Simulation summary

According to PBEsol, Si: the Si(001) surface with 1 Cl and 2 F added, and 1 Si removed, structure 5e0a46 has a ΔE vs. initial structure of 0.02 eV.
At the PBEsol level, HfO2: the (−111) surface of monoclinic HfO2 with 2 Cl, 2 F and 2 H added, structure 4c2b5b shows a ΔE vs. initial structure of 0.01 eV.